* Ba2CuO3 (Immm), Pd substituting for Cu, 1 in 5: r2SCAN+SOC near-Fermi-level density of states (DOS, window half-width ≈ 0.4 eV) 0.102 states/eV per atom